Computed values

| formula | space group | case | method | remark | result |
|---|---|---|---|---|---|
| FeNiB | Fmmm | - | DFT (PBEsol) | - | density of states within about 0.4 eV of the Fermi level 0.875 states/eV per atom; spin polarisation near the Fermi level -18.08 %; largest spin moment on one atom 1.570 μB |
| (0 0 1) CoFe surface | Imma | 12.1-Å-thick slab | DFT (PBE) | - | net moment 2.25 μB per atom |
| (0 0 1) tungsten digermanide surface | I4/mmm | 16.6-Å-thick slab | rVV10 | doubtful: it includes the strain energy of another functional's geometry | surface energy 1.50 J/m² |
| Ti2Cl3Br3 | Cm | nanosheet, 1L | optB88-vdW | - | largest spin moment on one atom 0.892 μB |
| Sn2Se3S | - | aluminum substituting for tin (Al_Sn) (next to 6 Se) in a sheet, 1 out of 12 | DFT (r2SCAN) | doubtful: the moment doesn't fit the electron count, so bands are partly filled on this k-mesh | net spin moment of the cell 0.850 μB; largest spin moment on one atom 0.039 μB |
| Al3GaPAs3 | Pm | - | DFT (PBEsol) | - | volume 22.2 Å³ per atom |
| (1 0 0) In2AlAs2Sb surface | Imm2 | 6.5-Å-thick slab | SevenNet-l3i5 (machine-learned potential) | - | surface energy 0.44 J/m² |
| SrAu2Se4 | I41/a | - | DFT (PBEsol) | - | calculated widest gap near the Fermi level 0.279 eV; calculated gap between filled and empty levels 0.279 eV |
| GeBi4Te7 | P-3m1 | I substituting for Te (site 2 of 4), 1 in 21 | rev-vdW-DF2 | doubtful | substitution energy -0.02 eV |
| BiSbSe3 | R3m | Pb substituting for Sb, 1 in 7 | PBE+D3(BJ) | - | lattice constant a 4.089 Å; lattice constant c 28.44 Å; mean distance from the doped site to its 6 nearest neighbours 3.035 Å; change in volume per atom 0.338 % |
| (1 0 0) Ru2PSb surface | Pmn21 | 4.7-Å-thick slab | DFT (PBE) | - | surface energy 1.26 J/m² |
| CoPt2Si6 | Immm | - | PW91 | - | density of states within about 0.4 eV of the Fermi level 0.195 states/eV per atom |